Relaxed structures from a DFT study of these cases:
- C on O's site with added F near the interface of amorphous HfO2 on amorphous InGaZnO4
- C on O's site near the interface of amorphous HfO2 on amorphous InGaZnO4

They can include metastable forms and reference structures, such as a clean host or a free molecule. Learned potentials proposed many of the starting structures, and made any amorphous part.

A periodic cell (CFGa20Hf40In20O159Zn20, charge +3), relaxed in HSE06:
261
Lattice="11 0 0 0 11 0 0 0 26.3517" pbc="T T T"
O 7.819 1.086 0.058
O 5.967 8.429 0.149
In 1.649 9.371 0.243
O 5.162 0.059 0.409
O 4.177 5.482 0.624
Ga 0.776 4.368 0.72
O 3.354 8.295 0.677
In 9.484 2.175 0.839
Zn 5.324 1.965 0.898
O 10.355 5.696 0.879
O 0.085 8.041 1.14
O 7.651 9.791 1.51
O 7.117 5.504 1.644
Zn 6.88 7.553 1.644
Zn 3.4 4.023 1.72
In 4.777 9.626 1.819
In 1.877 1.092 1.896
In 9.657 9.528 1.919
O 0.721 10.338 1.931
O 0.64 2.798 1.952
Zn 7.295 0.612 2.075
O 3.654 2.179 2.058
O 1.699 5.312 2.108
Ga 8.926 5.581 2.154
O 6.588 2.45 2.303
In 3.518 6.698 2.276
O 8.67 7.469 2.428
O 9.134 3.727 2.455
Ga 0.52 6.782 2.457
O 9.204 0.956 2.745
Zn 6.195 4.237 2.812
O 5.231 7.813 2.846
O 3.191 10.567 2.862
O 1.882 7.832 3.107
O 4.439 4.818 3.276
O 5.838 10.946 3.293
Ga 1.666 9.643 3.535
In 10.947 3.838 3.614
O 10.355 5.917 3.646
Zn 4.302 1.172 3.658
Zn 8.154 2.517 3.783
O 10.169 9.294 3.992
O 1.184 0.677 4.212
In 10.13 0.337 4.626
In 8.929 7.615 4.595
O 7.411 6.02 4.703
In 5.613 7.191 4.821
Ga 6.665 10.388 4.818
O 6.712 3.185 4.95
O 3.543 6.577 4.907
O 7.095 8.665 5.036
O 9.865 2.833 5.083
O 1.581 4.096 5.062
In 3.79 4.433 5.202
O 3.785 2.238 5.284
O 2.161 9.354 5.341
O 8.095 0.506 5.357
Ga 7.051 4.678 5.91
O 5.352 10.994 5.955
In 2.031 0.356 6.083
Zn 5.517 1.999 6.086
Ga 2.829 7.786 6.056
C 1.321 3.817 6.282
O 5.358 5.263 6.416
O 9.587 7.591 6.6
O 10.981 10.761 6.564
O 4.634 8.154 6.738
Ga 10.364 3.447 6.782
Zn 0.13 8.774 6.898
Ga 8.034 0.95 7.139
O 2.277 4.045 7.097
O 1.59 7.448 7.327
Ga 4.786 9.912 7.314
O 8.044 4.74 7.437
O 6.644 2.039 7.673
O 3.101 10.58 7.718
F 1.267 1.612 7.849
O 9.414 2.172 7.776
O 10.513 5.014 7.763
Ga 9.09 6.318 7.831
Zn 5.503 6.67 7.781
O 8.634 10.593 8.193
Zn 1.013 6.026 8.492
In 10.528 0.428 8.601
O 7.38 7.113 8.602
O 5.91 10.262 8.661
Zn 2.263 2.985 8.832
O 0.523 9.509 8.903
In 7.922 3.326 9.031
In 7.594 9.125 9.173
Zn 5.662 1.183 9.264
O 4.148 2.731 9.253
Ga 2.338 9.893 9.28
O 4.608 6.142 9.38
O 10.225 6.829 9.505
Ga 4.599 4.364 9.928
O 3.666 8.761 9.887
O 2.14 5.609 10.068
O 7.203 1.834 10.345
O 6.425 4.444 10.275
Ga 10.83 8.467 10.283
O 2.045 0.196 10.468
O 10.089 1.01 10.528
O 1.604 2.836 10.622
O 9.14 3.935 10.613
Ga 3.145 7.106 10.599
In 6.443 6.607 10.675
O 9.166 9.171 10.711
O 4.921 0.498 10.932
Ga 9.702 5.666 10.883
O 6.431 8.713 10.9
Ga 4.857 9.688 11.084
O 1.412 8.069 11.174
In 3.293 1.667 11.293
In 8.326 0.487 11.427
Ga 1.772 4.409 11.539
Zn 0.571 0.406 11.636
O 3.775 4.061 11.659
O 8.274 6.459 11.686
Zn 6.877 3.238 11.86
O 4.56 6.754 11.877
O 0.065 5.083 11.953
In 9.893 3.128 12.449
O 10.993 9.81 12.664
In 8.792 8.508 12.758
O 4.329 9.407 12.805
O 8.065 2.086 12.931
Ga 4.499 5.241 12.897
Ga 1.075 8.303 13.057
O 7.961 10.467 13.144
O 2.902 1.064 13.245
O 0.061 1.605 13.162
O 6.193 4.503 13.189
O 1.627 3.941 13.43
O 10.478 7.34 13.385
O 2.071 6.691 13.48
Zn 5.659 8.363 13.599
Zn 7.825 5.773 13.688
O 7.316 7.625 13.834
O 9.498 4.542 13.964
Hf 0.35 5.602 14.127
Zn 3.387 10.344 14.175
Zn 10.544 10.856 14.152
Hf 1.725 2.185 14.408
O 4.25 5.489 14.691
O 1.894 8.893 14.723
Hf 7.605 0.948 14.75
O 5.86 2.268 15.137
Hf 3.026 7.133 15.287
O 4.749 8.196 15.343
Hf 5.674 4.232 15.424
O 0.898 0.371 15.549
O 9.206 10.993 15.491
O 7.364 5.193 15.593
O 8.688 2.412 15.757
O 3.149 2.713 15.794
O 0.401 2.905 15.798
O 6.251 10.834 15.794
O 1.724 5.59 15.86
O 10.282 6.019 15.86
O 3.552 10.727 16.055
Hf 9.162 4.358 16.178
Hf 4.648 1.284 16.533
Hf 10.293 1.333 16.693
Hf 1.281 9.708 16.749
Hf 5.822 9.078 16.824
O 7.485 8.059 16.968
O 2.369 7.851 17.119
O 10.788 8.257 17.135
Hf 1.851 3.429 17.376
O 5.438 4.365 17.365
Hf 0.591 6.4 17.436
O 10.86 4.294 17.629
O 10.513 10.617 17.828
O 5.052 7.442 17.941
O 8.29 4.705 17.953
O 5.886 1.514 18.079
Hf 9.032 8.785 18.144
Hf 6.72 6.163 18.21
O 1.046 1.876 18.304
O 9.341 1.993 18.338
O 3.481 2.343 18.258
O 2.292 10.246 18.321
O 2.081 5.181 18.547
O 5.101 9.953 18.564
O 7.95 10.415 18.595
Hf 3.526 8.521 19.025
Hf 5.213 3.262 19.161
O 8.102 7.244 19.239
Hf 9.786 3.822 19.303
O 10.569 6.138 19.303
Hf 2.534 0.867 19.615
Hf 9.622 0.424 19.653
O 1.652 7.796 19.694
Hf 6.291 0.28 19.772
O 5.823 5.344 19.754
O 9.971 8.97 19.981
O 6.822 2.567 20.189
O 4.532 1.307 20.36
Hf 1.346 5.783 20.364
O 8.613 4.832 20.549
O 0.508 0.217 20.561
O 2.953 9.968 20.607
O 0.415 4.024 20.67
O 4.236 7.65 20.688
O 9.688 2.218 20.754
O 4.13 3.872 20.767
O 8.068 0.2 20.948
Hf 9.231 6.744 20.923
Hf 0.786 9.159 21.023
O 2.236 2.031 21.304
O 5.946 9.96 21.469
Hf 4.63 5.755 21.582
Hf 7.484 3.624 21.745
O 0.139 7.045 21.746
Hf 0.358 2.247 21.854
O 7.877 7.855 21.911
O 2.511 5.958 21.983
Hf 4.14 9.27 22.235
Hf 4.081 2.363 22.27
O 6.447 5.26 22.336
Hf 7.844 9.815 22.411
O 2.044 8.712 22.602
O 10.029 9.594 22.573
O 3.962 0.282 22.831
O 6.112 2.473 22.866
O 8.89 5.67 22.87
O 5.024 7.43 23.118
O 8.677 2.924 23.221
O 4.096 4.323 23.164
Hf 1.507 6.981 23.433
O 0.581 0.848 23.456
O 0.38 3.422 23.507
Hf 7.183 6.764 23.578
O 8.461 0.15 24.016
O 7.151 8.8 24.132
O 3.209 2.199 24.299
Hf 9.661 4.441 24.297
Hf 10.35 10.447 24.361
O 6.07 0.351 24.542
Hf 7.276 2.014 24.526
O 3.918 9.325 24.486
O 0.049 6.064 24.569
O 2.921 6.365 24.748
Hf 4.076 0.302 24.841
O 0.583 8.675 24.898
Hf 1.149 2.098 24.992
O 5.759 5.889 24.969
Hf 3.969 4.362 25.105
O 8.427 6.399 25.267
Hf 4.507 7.529 25.267
O 8.209 3.626 25.564
O 5.537 3.102 25.679
Hf 10.104 7.334 25.814
O 9.245 9.274 25.846
Hf 7.211 10.054 25.783
O 10.745 0.85 25.922
O 10.706 3.398 25.901
O 2.329 0.4 26.113
O 2.248 3.691 26.12
Zn 6.843 4.843 26.2

A periodic cell (CFGa20Hf40In20O159Zn20, charge +3), relaxed in HSE06:
261
Lattice="11 0 0 0 11 0 0 0 26.3517" pbc="T T T"
O 7.838 1.09 0.059
O 5.973 8.412 0.131
In 1.665 9.335 0.218
O 5.185 0.043 0.426
Ga 0.747 4.331 0.688
O 4.171 5.393 0.674
O 3.366 8.254 0.662
Zn 5.318 1.954 0.916
In 9.537 2.089 0.873
O 10.33 5.645 0.864
O 0.103 7.986 1.125
O 7.633 9.774 1.516
Zn 6.896 7.517 1.608
O 7.09 5.449 1.667
Zn 3.357 3.976 1.778
In 4.788 9.588 1.809
In 1.861 1.036 1.897
O 0.61 2.74 1.906
In 9.659 9.509 1.889
O 0.723 10.278 1.882
Zn 7.281 0.587 2.086
O 3.634 2.132 2.072
O 1.671 5.247 2.101
Ga 8.908 5.528 2.138
In 3.528 6.672 2.255
O 6.551 2.389 2.376
Ga 0.519 6.737 2.44
O 8.679 7.43 2.398
O 9.111 3.674 2.467
O 9.227 0.866 2.704
O 5.257 7.776 2.813
O 3.178 10.483 2.841
Zn 6.171 4.194 2.869
O 1.889 7.765 3.111
O 4.401 4.77 3.345
O 5.816 10.882 3.365
Ga 1.623 9.579 3.523
Zn 4.271 1.086 3.636
In 10.951 3.801 3.578
O 10.35 5.887 3.636
Zn 8.148 2.48 3.846
O 10.262 9.246 3.957
O 1.176 0.643 4.12
In 10.168 0.305 4.597
In 9.012 7.56 4.569
O 7.417 6.018 4.722
In 5.695 7.264 4.795
Ga 6.778 10.396 4.821
O 1.642 3.992 4.929
O 3.641 6.702 4.932
O 6.656 3.199 4.98
O 7.215 8.674 4.988
O 9.887 2.845 5.074
O 8.165 0.603 5.27
In 3.762 4.612 5.283
O 2.151 9.362 5.349
O 3.684 1.881 5.359
Ga 7.044 4.689 5.941
In 2.127 0.431 5.982
Zn 5.434 2.027 6.112
Ga 2.925 7.876 6.119
O 5.792 0.02 6.241
C 1.367 3.885 6.183
O 5.365 5.26 6.496
O 0.044 10.749 6.516
O 9.694 7.57 6.569
Ga 10.428 3.447 6.773
O 4.731 8.25 6.77
Zn 0.247 8.757 6.85
O 2.304 4.229 6.959
Ga 7.887 0.987 7.073
O 8.078 4.812 7.437
O 1.697 7.439 7.379
Ga 4.873 9.98 7.43
F 1.18 1.736 7.723
O 6.59 2.151 7.692
O 9.365 2.182 7.704
O 3.151 10.618 7.669
O 10.558 4.978 7.824
Ga 9.177 6.342 7.836
Zn 5.555 6.716 7.791
O 8.517 10.59 8.08
Zn 1.162 5.895 8.449
In 10.432 0.394 8.452
O 7.395 7.164 8.606
O 0.572 9.565 8.901
In 7.947 3.372 8.989
O 5.797 10.3 8.951
Zn 2.253 2.225 9.201
In 7.588 9.159 9.224
Ga 2.381 9.944 9.241
O 4.107 2.729 9.303
Zn 5.657 1.305 9.363
O 4.587 6.212 9.372
O 10.233 6.871 9.489
Ga 4.457 4.42 9.899
O 3.668 8.822 9.92
O 2.231 5.539 10.116
O 6.329 4.446 10.242
O 2.241 0.429 10.274
O 7.301 1.862 10.29
Ga 10.867 8.507 10.263
O 10.184 1.002 10.393
O 9.101 3.989 10.632
Ga 3.144 7.145 10.614
In 6.428 6.589 10.657
O 9.201 9.221 10.69
O 1.588 2.749 10.936
Ga 9.703 5.717 10.856
O 6.465 8.695 10.974
Ga 4.929 9.783 11.039
O 5.071 0.624 11.144
O 1.431 8.03 11.136
In 8.45 0.554 11.385
Zn 0.719 0.635 11.54
In 3.473 1.768 11.586
Ga 1.751 4.429 11.62
O 3.784 4.036 11.731
O 8.264 6.488 11.674
Zn 6.895 3.285 11.796
O 4.562 6.758 11.896
O 0.046 5.157 11.961
In 9.863 3.221 12.488
O 0.25 9.967 12.533
In 8.666 8.489 12.679
O 4.284 9.453 12.743
O 8.04 2.122 12.895
Ga 4.537 5.25 12.918
Ga 1.103 8.375 13.019
O 8.004 10.492 13.056
O 10.963 1.644 13.156
O 6.227 4.521 13.195
O 2.808 1.051 13.363
O 10.456 7.487 13.369
O 1.525 3.994 13.518
O 2.056 6.738 13.467
Zn 5.564 8.327 13.517
Zn 7.802 5.802 13.748
O 7.238 7.631 13.834
O 9.475 4.606 13.993
Zn 10.495 10.825 14.026
Hf 0.306 5.716 14.138
Zn 3.378 10.314 14.196
Hf 1.587 2.204 14.463
Hf 7.524 0.951 14.673
O 4.255 5.487 14.71
O 1.887 8.901 14.739
O 5.757 2.267 15.096
Hf 3.018 7.147 15.287
O 4.731 8.227 15.312
Hf 5.698 4.235 15.429
O 9.131 10.953 15.378
O 0.805 0.375 15.528
O 7.378 5.199 15.647
O 8.562 2.39 15.717
O 6.191 10.833 15.747
O 3.014 2.682 15.843
O 1.683 5.658 15.84
O 0.24 2.877 15.864
O 10.247 6.039 15.89
O 3.47 10.73 16.082
Hf 9.203 4.319 16.202
Hf 4.591 1.284 16.538
Hf 10.143 1.249 16.606
Hf 1.304 9.739 16.738
Hf 5.838 9.063 16.8
O 7.504 8.055 16.951
O 2.394 7.871 17.128
O 10.809 8.274 17.138
O 5.429 4.33 17.36
Hf 1.811 3.396 17.457
Hf 0.603 6.424 17.453
O 10.884 4.338 17.65
O 10.498 10.623 17.803
O 5.072 7.426 17.91
O 8.312 4.674 17.961
O 5.877 1.495 18.059
Hf 9.041 8.772 18.141
Hf 6.739 6.142 18.189
O 9.346 2.005 18.291
O 3.491 2.316 18.263
O 2.274 10.259 18.344
O 1.049 1.933 18.502
O 5.111 9.935 18.543
O 2.1 5.177 18.557
O 7.963 10.415 18.564
Hf 3.536 8.516 19.014
Hf 5.223 3.241 19.159
O 8.108 7.227 19.228
Hf 9.808 3.809 19.305
O 10.577 6.145 19.32
Hf 9.649 0.429 19.63
Hf 2.548 0.863 19.648
O 5.84 5.322 19.737
O 1.658 7.786 19.689
Hf 6.305 0.267 19.754
O 9.977 8.965 19.973
O 6.837 2.545 20.18
O 4.551 1.299 20.367
Hf 1.356 5.779 20.375
O 8.626 4.814 20.55
O 0.507 0.193 20.588
O 2.969 9.948 20.611
O 9.703 2.206 20.723
O 0.418 4.03 20.7
O 4.249 7.63 20.669
O 4.142 3.859 20.768
O 8.091 0.177 20.924
Hf 9.236 6.727 20.922
Hf 0.788 9.143 21.026
O 2.249 2.017 21.342
O 5.958 9.951 21.453
Hf 4.641 5.742 21.574
Hf 7.491 3.608 21.737
O 0.145 7.035 21.755
Hf 0.362 2.234 21.852
O 7.877 7.838 21.906
O 2.524 5.952 21.991
Hf 4.15 9.264 22.226
Hf 4.096 2.358 22.279
O 6.453 5.247 22.332
Hf 7.857 9.798 22.396
O 2.054 8.695 22.602
O 10.031 9.563 22.572
O 3.982 0.273 22.832
O 6.13 2.464 22.871
O 8.891 5.658 22.871
O 5.028 7.42 23.108
O 8.713 2.885 23.182
O 4.106 4.311 23.172
O 0.578 0.824 23.45
Hf 1.512 6.968 23.44
O 0.398 3.399 23.509
Hf 7.187 6.751 23.582
O 8.471 0.133 24.012
O 7.156 8.796 24.123
O 3.22 2.184 24.304
Hf 9.665 4.412 24.278
Hf 10.358 10.421 24.355
Hf 7.306 1.998 24.514
O 3.925 9.322 24.477
O 6.082 0.347 24.555
O 0.053 6.033 24.572
Hf 4.09 0.298 24.842
O 2.925 6.353 24.768
O 0.583 8.644 24.884
Hf 1.152 2.066 24.986
O 5.747 5.88 24.979
Hf 3.954 4.34 25.116
Hf 4.516 7.53 25.238
O 8.413 6.423 25.269
O 8.163 3.657 25.482
O 5.52 3.085 25.704
Hf 10.103 7.306 25.81
Hf 7.217 10.045 25.781
O 10.773 0.797 25.92
O 10.665 3.341 25.885
O 9.256 9.266 25.867
O 2.349 0.37 26.105
O 2.216 3.672 26.092
Zn 6.794 4.802 26.217

A periodic cell (CFGa20Hf40In20O159Zn20, charge +2, net moment 1 μB), relaxed in HSE06:
261
Lattice="11 0 0 0 11 0 0 0 26.3517" pbc="T T T"
O 7.812 1.079 0.046
O 5.957 8.417 0.144
In 1.645 9.363 0.241
O 5.152 0.048 0.399
O 4.158 5.471 0.617
Ga 0.752 4.358 0.717
O 3.346 8.281 0.671
Zn 5.308 1.955 0.908
In 9.473 2.16 0.853
O 10.327 5.678 0.859
O 0.083 8.023 1.132
O 7.638 9.791 1.504
Zn 6.87 7.543 1.647
Zn 3.385 4.012 1.724
O 7.094 5.491 1.662
In 4.768 9.619 1.819
In 1.856 1.084 1.915
O 0.625 2.794 1.944
In 9.648 9.525 1.916
O 0.71 10.324 1.909
Zn 7.287 0.61 2.08
O 3.639 2.166 2.055
O 1.681 5.305 2.099
Ga 8.911 5.572 2.151
O 6.597 2.447 2.28
In 3.518 6.683 2.295
O 8.666 7.467 2.41
O 9.127 3.719 2.457
Ga 0.516 6.781 2.458
O 9.206 0.937 2.73
O 5.228 7.811 2.841
O 3.177 10.549 2.849
Zn 6.195 4.217 2.872
O 1.879 7.824 3.108
O 4.413 4.8 3.274
O 5.824 10.944 3.29
Ga 1.643 9.634 3.538
In 10.944 3.838 3.615
O 10.345 5.918 3.635
Zn 4.278 1.15 3.665
Zn 8.159 2.505 3.801
O 10.2 9.284 3.979
O 1.181 0.679 4.174
In 10.14 0.329 4.629
In 8.944 7.609 4.592
O 7.404 6.027 4.702
In 5.625 7.219 4.827
Ga 6.676 10.404 4.813
O 6.678 3.208 4.914
O 3.557 6.586 4.908
O 7.122 8.684 5.01
O 9.852 2.852 5.083
O 1.577 4.108 5.061
In 3.788 4.437 5.219
O 8.101 0.54 5.335
O 3.749 2.203 5.294
O 2.17 9.37 5.336
Ga 7.045 4.682 5.91
O 5.377 0.001 5.965
In 2.071 0.397 6.059
Zn 5.498 2.008 6.092
Ga 2.843 7.805 6.054
C 1.314 3.829 6.282
O 5.354 5.24 6.446
O 9.611 7.604 6.593
O 0.009 10.778 6.553
O 4.654 8.166 6.732
Ga 10.353 3.474 6.784
Zn 0.152 8.795 6.899
Ga 8.041 0.967 7.13
O 2.271 4.053 7.097
O 1.612 7.469 7.335
Ga 4.801 9.923 7.324
O 8.078 4.739 7.41
O 6.651 2.057 7.66
O 3.116 10.59 7.713
O 9.424 2.183 7.775
O 10.53 5.033 7.774
Ga 9.107 6.332 7.825
Zn 5.514 6.677 7.779
F 1.275 1.622 7.863
O 8.645 10.602 8.177
Zn 1.033 6.043 8.493
In 10.535 0.446 8.596
O 7.401 7.117 8.602
O 5.914 10.27 8.684
Zn 2.278 2.979 8.839
O 0.539 9.533 8.92
In 7.937 3.342 9.027
O 4.166 2.729 9.243
In 7.611 9.135 9.177
Zn 5.682 1.193 9.266
Ga 2.359 9.906 9.273
O 4.627 6.151 9.39
O 10.252 6.851 9.512
Ga 4.623 4.364 9.911
O 3.687 8.767 9.88
O 2.162 5.611 10.068
O 7.231 1.84 10.341
O 6.445 4.446 10.282
Ga 10.853 8.483 10.299
O 2.109 0.188 10.496
O 10.108 1.031 10.539
O 1.626 2.824 10.64
O 9.184 3.942 10.591
Ga 3.165 7.116 10.599
In 6.468 6.611 10.663
O 9.183 9.187 10.734
Ga 9.731 5.673 10.872
O 6.448 8.717 10.916
O 4.979 0.516 10.966
Ga 4.872 9.704 11.079
O 1.437 8.06 11.185
In 3.338 1.67 11.313
In 8.336 0.461 11.417
Ga 1.793 4.413 11.526
Zn 0.604 0.428 11.615
O 3.799 4.052 11.645
O 8.298 6.452 11.686
Zn 6.876 3.206 11.859
O 4.579 6.756 11.896
O 0.088 5.088 11.959
In 9.914 3.112 12.417
O 0.061 9.838 12.662
In 8.783 8.499 12.77
O 4.306 9.395 12.787
O 8.101 2.08 12.924
Ga 4.507 5.227 12.888
Ga 1.097 8.32 13.065
O 0.133 1.633 13.168
O 6.191 4.473 13.194
O 8.013 10.468 13.17
O 2.978 1.062 13.284
O 1.685 3.974 13.425
O 10.491 7.361 13.397
O 2.067 6.71 13.511
Zn 5.611 8.274 13.528
Zn 7.82 5.75 13.653
O 7.293 7.6 13.816
O 9.506 4.534 13.95
Hf 0.345 5.605 14.115
Zn 3.41 10.324 14.2
Zn 10.651 10.882 14.156
Hf 1.792 2.224 14.387
O 4.228 5.467 14.68
Hf 7.693 0.942 14.755
O 1.896 8.903 14.764
O 5.931 2.266 15.143
Hf 3.007 7.113 15.309
O 4.737 8.144 15.3
Hf 5.653 4.221 15.411
O 9.313 0.019 15.489
O 0.985 0.359 15.598
O 7.333 5.204 15.577
O 8.767 2.426 15.765
O 3.233 2.723 15.79
O 0.502 2.891 15.802
O 10.272 6.022 15.844
O 6.399 10.85 15.848
O 1.714 5.552 15.877
O 3.821 10.635 16.069
Hf 9.121 4.386 16.168
Hf 4.726 1.303 16.536
Hf 10.367 1.366 16.719
Hf 5.718 9.135 16.774
Hf 1.187 9.662 16.782
O 7.393 8.092 16.99
O 2.294 7.827 17.131
O 10.707 8.228 17.157
Hf 1.883 3.441 17.365
O 5.43 4.373 17.36
Hf 0.554 6.379 17.434
O 10.832 4.273 17.606
O 10.506 10.616 17.849
O 8.259 4.729 17.943
O 4.968 7.455 17.915
O 5.911 1.531 18.104
Hf 6.66 6.196 18.178
Hf 8.959 8.784 18.153
O 1.055 1.884 18.292
O 9.343 1.991 18.345
O 3.491 2.347 18.26
O 2.29 10.251 18.278
O 2.056 5.181 18.552
O 5.093 9.952 18.59
O 7.941 10.438 18.631
Hf 3.491 8.526 19.026
Hf 5.214 3.283 19.172
O 8.056 7.243 19.235
Hf 9.761 3.832 19.295
O 10.542 6.119 19.297
Hf 2.529 0.867 19.603
Hf 9.588 0.437 19.66
O 5.772 5.381 19.735
O 1.617 7.805 19.704
Hf 6.271 0.272 19.79
O 9.929 8.932 19.99
O 6.814 2.603 20.21
O 4.524 1.312 20.366
Hf 1.32 5.786 20.368
O 8.581 4.84 20.53
O 0.479 0.214 20.552
O 2.929 9.981 20.597
O 0.396 4.023 20.664
O 4.206 7.661 20.69
O 9.661 2.233 20.764
O 4.111 3.876 20.767
Hf 9.203 6.745 20.909
O 8.045 0.212 20.976
Hf 0.739 9.163 21.034
O 2.221 2.026 21.293
O 5.93 9.948 21.479
Hf 4.607 5.762 21.579
O 0.108 7.029 21.75
Hf 7.496 3.636 21.77
Hf 0.343 2.25 21.852
O 7.866 7.844 21.922
O 2.488 5.96 21.98
Hf 4.113 9.267 22.233
Hf 4.069 2.365 22.269
O 6.42 5.261 22.325
Hf 7.826 9.807 22.42
O 2.018 8.711 22.594
O 10.025 9.587 22.567
O 3.945 0.28 22.827
O 6.1 2.483 22.872
O 8.849 5.618 22.858
O 5.002 7.424 23.115
O 8.674 2.897 23.243
O 4.074 4.324 23.161
O 0.565 0.841 23.448
Hf 1.485 6.981 23.435
O 0.368 3.418 23.506
Hf 7.16 6.751 23.582
O 8.449 0.128 24.017
O 7.129 8.789 24.132
O 3.196 2.197 24.292
Hf 9.637 4.434 24.312
Hf 10.339 10.439 24.364
O 6.058 0.345 24.533
Hf 7.258 2.011 24.535
O 3.9 9.319 24.482
O 0.027 6.057 24.56
O 2.9 6.362 24.744
Hf 4.062 0.299 24.839
O 0.571 8.663 24.893
Hf 1.134 2.085 24.99
O 5.741 5.881 24.97
Hf 3.944 4.354 25.103
O 8.416 6.398 25.25
Hf 4.489 7.523 25.273
O 8.173 3.636 25.564
O 5.51 3.09 25.68
Hf 10.089 7.326 25.814
O 9.233 9.263 25.843
Hf 7.196 10.049 25.783
O 10.731 0.834 25.913
O 10.682 3.375 25.899
O 2.316 0.397 26.1
O 2.221 3.688 26.107
Zn 6.791 4.822 26.229
